DFT results

Crystal & Case & Method & Remark & Result \\
\hline
2H-MoTe$_{2}$ (P63/mmc) substitutionally doped with ruthenium to 5.4×10²⁰ cm⁻³ (4.17% of the molybdenum sites) & bulk, neutral dopants in a periodic supercell, pristine r2SCAN+rVV10 lattice constants, C2v site symmetry, SOC neglected & TASK on r2SCAN+rVV10 geometries & not checked against measurements; another form is close in energy, and other methods may prefer it; one dopant per cell can't show mixed charge states & ratio of free-carrier concentration in the host bands to dopant concentration 0.00 \\
N_2O≡Si• dangling bond with added F, near the Si$_{2}$N$_{2}$O/Si(001) interface & 3.5 Å deep in a-Si$_{2}$N$_{2}$O, measured from interface 1 & DFT-HSE06 & one site in one model; the site was built around H, so may be tight; a lower structure may be missing; not checked against measurements & dissociation energy for release of a free F atom, defect charge q = 0 in both initial and final states 6.59 eV; E$_{bind}$ (isolated F atom reference, E$_{F}$ = E$_{VBM}$(Si), > 0 if bound) 6.59 eV; E$_{b}$ vs. free F atom (E$_{F}$ at Si midgap, positive if bound) 6.59 eV; binding energy relative to an isolated F atom with the Fermi level at the Si conduction band minimum (positive = bound) 6.59 eV \\
dissociation of adsorbed CCH$_{2}$CHCC into adsorbed CCHCHCC and H on Ir(100) & - & r2SCAN+rVV10//rev-vdW-DF2 & the same calculation in rev-vdW-DF2 missed its lab check & E$_{TS}$ − E$_{IS}$, with the adsorbed reactant as initial state 0.83 eV \\
ZnTe & B replacing Zn, defect charge +1, conc. 1E20 cm-3, temp. 300 K, relaxation-time approx., w/o free-carrier scattering & PBEsol (partly with r2SCAN force constants) + T-matrix and Boltzmann transport & the same calculation in r2SCAN missed its lab check on dopants that give free carriers; the defect's scattering is probably a little low & frequency at which the cumulative κ$_{L}$ reaches 50% of its total 0.88 THz; phonon mean-free-path threshold below which 50% of heat conduction occurs 530 nm \\